{"compound": "MgZn2Te3 (110) surface", "space_group": "C222_1", "system": "11.8 Å thick film", "method": "HSE06", "surface energy [J/m²]": 0.42}